crystal & system & functional & remark & result \\
\hline
isolated neutral Cs–Bi diatomic system & lowest electronic state found, head-on collision, by centre-of-mass energy & scalar-relativistic ωB97M-V & not checked against measurements; lacks spin-orbit coupling, which matters here & minimum interatomic separation R_min in a collision at 1 eV 2.537 Å; minimum interatomic separation R_min in a collision at 3 eV 2.308 Å; minimum interatomic separation R_min in a collision at 10 eV 2.008 Å; minimum interatomic separation R_min in a collision at 30 eV 1.704 Å; minimum interatomic separation R_min in a collision at 100 eV 1.360 Å \\
an isolated pair of neutral B and Sr atoms & lowest electronic state found, head-on collision, by centre-of-mass energy & scalar-relativistic r2SCAN & not checked against measurements & minimum interatomic separation R_min in a collision at 1000 eV 0.3718 Å; minimum interatomic separation R_min in a collision at 3000 eV 0.2242 Å \\
isolated neutral Lu–W diatomic system & lowest electronic state found, head-on collision, by centre-of-mass energy & scalar-relativistic ωB97M-V & not checked against measurements; lacks spin-orbit coupling, which matters here & minimum interatomic separation R_min in a collision at 1 eV 1.950 Å; minimum interatomic separation R_min in a collision at 3 eV 1.831 Å; minimum interatomic separation R_min in a collision at 10 eV 1.643 Å; minimum interatomic separation R_min in a collision at 30 eV 1.434 Å; minimum interatomic separation R_min in a collision at 100 eV 1.189 Å \\
isolated neutral Nb–Ir diatomic system & lowest electronic state found, head-on collision, by centre-of-mass energy & scalar-relativistic Hartree-Fock & not checked against measurements; lacks spin-orbit coupling, which matters here & minimum interatomic separation R_min in a collision at 3 eV 1.835 Å; minimum interatomic separation R_min in a collision at 10 eV 1.614 Å; minimum interatomic separation R_min in a collision at 30 eV 1.410 Å; minimum interatomic separation R_min in a collision at 100 eV 1.172 Å \\
isolated neutral H–Ar diatomic system & lowest electronic state found, head-on collision, by centre-of-mass energy & scalar-relativistic CCSD(T) & not checked against measurements & minimum interatomic separation R_min in a collision at 1 eV 1.685 Å; minimum interatomic separation R_min in a collision at 3 eV 1.283 Å; minimum interatomic separation R_min in a collision at 10 eV 0.890 Å; minimum interatomic separation R_min in a collision at 30 eV 0.653 Å; minimum interatomic separation R_min in a collision at 100 eV 0.4354 Å; minimum interatomic separation R_min in a collision at 300 eV 0.2562 Å \\
an isolated pair of neutral Ca and Y atoms & lowest electronic state found, head-on collision, by centre-of-mass energy & scalar-relativistic ωB97M-V & not checked against measurements & minimum interatomic separation R_min in a collision at 1000 eV 0.560 Å; minimum interatomic separation R_min in a collision at 3000 eV 0.3841 Å \\
an isolated pair of neutral As and Ir atoms & lowest electronic state found, head-on collision, by centre-of-mass energy & scalar-relativistic PBE0 & not checked against measurements & minimum interatomic separation R_min in a collision at 1000 eV 0.676 Å; minimum interatomic separation R_min in a collision at 3000 eV 0.501 Å \\
an isolated pair of neutral V and Cs atoms & lowest electronic state found, head-on collision, by centre-of-mass energy & scalar-relativistic CCSD(T) & not checked against measurements & minimum interatomic separation R_min in a collision at 100 eV 1.143 Å; minimum interatomic separation R_min in a collision at 300 eV 0.876 Å; minimum interatomic separation R_min in a collision at 1000 eV 0.618 Å; minimum interatomic separation R_min in a collision at 3000 eV 0.4374 Å \\
isolated neutral Sc–Rh diatomic system & lowest electronic state found, head-on collision, by centre-of-mass energy & scalar-relativistic ωB97M-V & not checked against measurements & minimum interatomic separation R_min in a collision at 1000 eV 0.587 Å; minimum interatomic separation R_min in a collision at 3000 eV 0.4025 Å \\
isolated neutral Y–Re diatomic system & lowest electronic state found, head-on collision, by centre-of-mass energy & scalar-relativistic CCSD(T) & not checked against measurements; lacks spin-orbit coupling, which matters here; less sure, as one determinant describes the pair poorly & minimum interatomic separation R_min in a collision at 1 eV 1.870 Å \\
system of two uncharged Cl atoms in free space & lowest electronic state found, head-on collision, by centre-of-mass energy & scalar-relativistic LDA & not checked against measurements & minimum interatomic separation R_min in a collision at 1 eV 1.531 Å; minimum interatomic separation R_min in a collision at 3 eV 1.474 Å; minimum interatomic separation R_min in a collision at 10 eV 1.347 Å; minimum interatomic separation R_min in a collision at 30 eV 1.173 Å; minimum interatomic separation R_min in a collision at 100 eV 0.939 Å; minimum interatomic separation R_min in a collision at 300 eV 0.679 Å \\
isolated neutral Ar–Nb diatomic system & lowest electronic state found, head-on collision, by centre-of-mass energy & scalar-relativistic ωB97M-V & not checked against measurements & minimum interatomic separation R_min in a collision at 1 eV 2.190 Å; minimum interatomic separation R_min in a collision at 3 eV 1.956 Å; minimum interatomic separation R_min in a collision at 10 eV 1.663 Å; minimum interatomic separation R_min in a collision at 30 eV 1.372 Å; minimum interatomic separation R_min in a collision at 100 eV 1.062 Å; minimum interatomic separation R_min in a collision at 300 eV 0.808 Å \\
isolated neutral Co–As diatomic system & lowest electronic state found, head-on collision, by centre-of-mass energy & scalar-relativistic MP2 & not checked against measurements; less sure, as one determinant describes the pair poorly & minimum interatomic separation R_min in a collision at 100 eV 0.991 Å \\
isolated neutral V–Ag diatomic system & lowest electronic state found, head-on collision, by centre-of-mass energy & scalar-relativistic ωB97M-V & not checked against measurements & minimum interatomic separation R_min in a collision at 1 eV 1.970 Å; minimum interatomic separation R_min in a collision at 3 eV 1.830 Å; minimum interatomic separation R_min in a collision at 10 eV 1.586 Å; minimum interatomic separation R_min in a collision at 30 eV 1.331 Å; minimum interatomic separation R_min in a collision at 100 eV 1.051 Å; minimum interatomic separation R_min in a collision at 300 eV 0.817 Å \\
isolated neutral Rb–I diatomic system & lowest electronic state found, head-on collision, by centre-of-mass energy & scalar-relativistic LDA & not checked against measurements & minimum interatomic separation R_min in a collision at 1 eV 2.209 Å; minimum interatomic separation R_min in a collision at 3 eV 2.110 Å; minimum interatomic separation R_min in a collision at 10 eV 1.892 Å; minimum interatomic separation R_min in a collision at 30 eV 1.593 Å; minimum interatomic separation R_min in a collision at 100 eV 1.251 Å; minimum interatomic separation R_min in a collision at 300 eV 0.955 Å \\
isolated neutral Ca–Ge diatomic system & lowest electronic state found, head-on collision, by centre-of-mass energy & scalar-relativistic LDA & not checked against measurements & minimum interatomic separation R_min in a collision at 1 eV 1.966 Å; minimum interatomic separation R_min in a collision at 3 eV 1.793 Å; minimum interatomic separation R_min in a collision at 10 eV 1.539 Å; minimum interatomic separation R_min in a collision at 30 eV 1.286 Å; minimum interatomic separation R_min in a collision at 100 eV 1.006 Å; minimum interatomic separation R_min in a collision at 300 eV 0.748 Å \\
isolated neutral Si–In diatomic system & lowest electronic state found, head-on collision, by centre-of-mass energy & scalar-relativistic CCSD(T) & not checked against measurements & minimum interatomic separation R_min in a collision at 1 eV 1.928 Å; minimum interatomic separation R_min in a collision at 3 eV 1.795 Å; minimum interatomic separation R_min in a collision at 10 eV 1.568 Å; minimum interatomic separation R_min in a collision at 30 eV 1.304 Å; minimum interatomic separation R_min in a collision at 100 eV 1.019 Å; minimum interatomic separation R_min in a collision at 300 eV 0.789 Å \\
an isolated pair of neutral Y and La atoms & lowest electronic state found, head-on collision, by centre-of-mass energy & scalar-relativistic PBE0 & not checked against measurements & minimum interatomic separation R_min in a collision at 1000 eV 0.704 Å; minimum interatomic separation R_min in a collision at 3000 eV 0.504 Å \\
an isolated pair of neutral Fe and Te atoms & lowest electronic state found, head-on collision, by centre-of-mass energy & scalar-relativistic MP2 & not checked against measurements; less sure, as one determinant describes the pair poorly & minimum interatomic separation R_min in a collision at 100 eV 1.101 Å \\
isolated neutral Fe–Ta diatomic system & lowest electronic state found, head-on collision, by centre-of-mass energy & scalar-relativistic PBE0 & not checked against measurements; lacks spin-orbit coupling, which matters here & minimum interatomic separation R_min in a collision at 1 eV 1.626 Å; minimum interatomic separation R_min in a collision at 3 eV 1.544 Å; minimum interatomic separation R_min in a collision at 10 eV 1.405 Å; minimum interatomic separation R_min in a collision at 30 eV 1.242 Å; minimum interatomic separation R_min in a collision at 100 eV 1.033 Å \\
an isolated pair of neutral He and Re atoms & lowest electronic state found, head-on collision, by centre-of-mass energy & scalar-relativistic r2SCAN & not checked against measurements & minimum interatomic separation R_min in a collision at 300 eV 0.4735 Å; minimum interatomic separation R_min in a collision at 1000 eV 0.2991 Å; minimum interatomic separation R_min in a collision at 3000 eV 0.1836 Å \\
isolated neutral Nb–Bi diatomic system & lowest electronic state found, head-on collision, by centre-of-mass energy & scalar-relativistic CCSD(T) & not checked against measurements; lacks spin-orbit coupling, which matters here & minimum interatomic separation R_min in a collision at 1 eV 2.085 Å; minimum interatomic separation R_min in a collision at 3 eV 2.000 Å; minimum interatomic separation R_min in a collision at 10 eV 1.816 Å; minimum interatomic separation R_min in a collision at 100 eV 1.275 Å; minimum interatomic separation R_min in a collision at 300 eV 1.001 Å \\
isolated neutral Co–Cd diatomic system & lowest electronic state found, head-on collision, by centre-of-mass energy & scalar-relativistic r2SCAN & not checked against measurements; r2SCAN's free Co atom has a configuration that isn't the lowest in CCSD(T) & minimum interatomic separation R_min in a collision at 1 eV 1.988 Å; minimum interatomic separation R_min in a collision at 3 eV 1.840 Å; minimum interatomic separation R_min in a collision at 10 eV 1.611 Å; minimum interatomic separation R_min in a collision at 30 eV 1.365 Å; minimum interatomic separation R_min in a collision at 100 eV 1.085 Å \\
isolated neutral Cr–Zn diatomic system & lowest electronic state found, head-on collision, by centre-of-mass energy & scalar-relativistic PBE0 & not checked against measurements & minimum interatomic separation R_min in a collision at 1 eV 2.044 Å; minimum interatomic separation R_min in a collision at 3 eV 1.828 Å; minimum interatomic separation R_min in a collision at 10 eV 1.537 Å; minimum interatomic separation R_min in a collision at 30 eV 1.260 Å; minimum interatomic separation R_min in a collision at 100 eV 0.973 Å; minimum interatomic separation R_min in a collision at 300 eV 0.735 Å \\